With r²SCAN+D3(BJ)-ATM, we obtain for AgCuAl₂S₄(100) [I4̄2m] (8.0 Å film) a calculated band gap of 1.17 eV.
Calculations on Pd substituting for Y in Y₂C₃N₆ [P1̄] (1 in 6) with PBEsol+SOC (remark: doubtful) yield a net spin magnetic moment per cell of 0.325 μ_B, a maximum local spin moment of 0.151 μ_B and a largest absolute orbital contribution to an atom's magnetic moment of 0.026 μ_B.
Calculations on B1 YS(001) (10.9 Å film) with PET-OMat-S (machine-learned potential) yield a surface energy σ of 0.48 J/m².
Calculations on TaNbCu₃Al₃ [P4mm] with SG4 yield a DOS near E_F (about ±0.4 eV) of 0.555 states/eV per atom.
With AM05, we obtain for neutral interstitial O in CaAg₂Si₂ [I4/mmm] (25-atom cell) a DOS near E_F (about ±0.4 eV) of 0.305 states/eV per atom.
With DFT (PBEsol), we obtain for MnCo₄ [I4/m] (remark: doubtful) a volume per atom of 10.3 Å³ per atom.
With DFT (r2SCAN), we obtain for La₂ScAg(110) [P4mm] (5.0 Å film) a DOS near E_F (about ±0.2 eV) of 1.202 states/eV per atom.
Calculations on Hg substituting for Ga in ScCu₉Ga₂ [C2/m] (1 in 6) with BEEF-vdW (remark: doubtful: it includes the strain energy of another functional's geometry) yield a substitution energy of 0.57 eV.
Calculations on a neutral Ag-on-Hf antisite in HfPt6Ag [P4/mmm] (32-atom cell) with hybrid DFT (HSE06) yield a DOS near E_F (about ±0.4 eV) of 0.675 states/eV per atom.
Calculations on a neutral C monovacancy in TlCrC₂O₆ [R3̄] (30-atom cell) with DFT (r2SCAN) yield an average outward relaxation of the first-neighbor shell around the defect of 0.279 angstrom and a largest host-atom relaxation distance of 0.362 angstrom.
With DFT-LDA, we obtain for HfPtSe₂Te₂ [P3̄m1] a DOS near E_F (about ±0.4 eV) of 0.224 states/eV per atom.
With rVV10, we obtain for SnPO₃F [P2₁/c] a calculated smallest direct gap of 3.115 eV.